DFT results

* In1 O6 Y3 (space group R-3), Y antisite on the In site (Y_In), 3b lattice site, (x, y, z) = (0, 0, 0.5), growth limit where this defect forms most easily: r²SCAN with HSE06 band edges (remark: further charges may be stable; Its formation energy is below zero at every Fermi level, so either the crystal takes up this defect in bulk, or a competing phase that would limit it isn't listed) formation energy with Fermi level in mid gap -0.12 eV
* Au2 Ba1 P4 (space group Fddd), H at an interstitial site (H_i): DD-RSH-CAM transition level above valence band (+1/0) 0.64 eV, transition level below conduction band (+1/0) 0.01 eV
* A15 tungsten, isolated Sn impurity: r2SCAN (remark: it replaces W) heat of solution from its element 1.68 eV, change of volume 2.6 Å³ per solute atom, strongest binding with a neighbouring vacancy 0.75 eV
* Ru4Al13 (space group C2/m), (010) surface, ending in 2 Ru over half a plane of Al, 2 Al, 8 Al and Ru8Al17: r2SCAN surface energy 1.5 J/m²
* Ca3Ga2Si3O12 (space group Ia-3d), (110) surface, ending in half a plane of O over Ga2O2, from the bulk band edges: r2SCAN electron affinity 2.8 eV
* magnesium cyanamide (space group R-3m), H at an interstitial site (H_i): r²SCAN with HSE06 band edges transition level above valence band (+1/-1) 2.53 eV, transition level below conduction band (+1/-1) 2.55 eV
* anglesite (PbSO4) (space group Pnma), (001) surface, ending in O over O and Pb, from the bulk band edges: r2SCAN ionization potential 7.8 eV
* cubic iron diselenide, Se-site Sb (Sb_Se), Δμ at the growth limit of lowest defect ΔHf: r²SCAN with HSE06 band edges formation energy with Fermi level at valence band top (charge 0) 2.21 eV, formation energy with Fermi level at valence band top (charge -1) 3.37 eV
* Ba1 P10 (space group Cmc21), (0 1 0) facet, terminated by BaP over 2 P: r2SCAN filled surface states above valence top 0.22 eV, tensile surface stress averaged over directions 0.1 N/m
* O5 Ta1 V1 (space group P21/c), H at an interstitial site (H_i): r²SCAN with HSE06 band edges (remark: further charges may be stable) emission width at 300 K (hole capture at charge 0) 0.73 eV
* graţianite (Bi2MnS4), (3 1 -2) facet, terminated by S over Bi, S and BiS2, from the bulk band edges: r2SCAN ionization potential 4.8 eV
* In1 O4 W1 (space group Cmmm), (3 3 1) facet, terminated by O over InWO2, from the bulk band edges: HSE06 ionization potential 6.4 eV
* Cu2 Fe1 Se4 Si1 (space group I-42m), (1 0 1) facet, terminated by half a plane of Fe over Se: r2SCAN outer atoms move out from slab middle (Fe) -2.29 Å
* L12 Mn3Ir (space group Pm-3m), isolated W impurity: r2SCAN (remark: it replaces Mn) heat of solution at saturation 0.87 eV, change of volume 1.6 Å³ per solute atom
* titanium monosulfide (space group P-6m2), S_i diffusion, path: the easiest: r²SCAN on a learned potential's paths migration barrier 2.09 eV
* O15 S2 Sb6 (space group Ccc2), (0 1 0) facet, terminated by O over Sb: r2SCAN empty surface states below conduction bottom 0.12 eV, tensile surface stress averaged over directions 0.1 N/m
* RbZn4(BO3)3 (space group P2/c): r2SCAN formation energy -2.1 eV per atom
* Ba1 Nb2 O11 P2 (space group R-3c), (01-114) facet, terminated by O over half a plane of O and O: r2SCAN outer atoms move out from slab middle (O) -0.26 Å
* Mg1 N5 O2 P3 Sr1 (space group P21/c), (0 0 1) facet, terminated by P over 2 N: r2SCAN outer atoms move out from slab middle (P) -0.30 Å
* La1 Pd5 (space group P6/mmm), (0001) facet, terminated by 3 Pd over LaPd2 and, on the other side, terminated by LaPd2 over 3 Pd: r2SCAN mean surface energy 1.52 J/m², mean tensile surface stress averaged over directions 1.4 N/m
* matlockite-type barium fluorochloride (space group P4/nmm), (1 0 0) facet, terminated by BaClF over BaClF, from the bulk band edges: r2SCAN ionization potential 6.4 eV
* Cs2 Te2 (space group Pbam), (1 1 0) facet, terminated by Cs over Te: r²SCAN+rVV10 empty surface states below conduction bottom 0.12 eV, tensile surface stress averaged over directions -0.3 N/m
* Sr3Sc2O5Te (space group P4/mmm), (001) surface, ending in half a plane of Te over Sr: r2SCAN calculated gap at face 1.84 eV
* shandite-type Ni3Tl2S2, (10-11) facet, terminated by half a plane of NiTl over S: r2SCAN surface energy 0.8 J/m²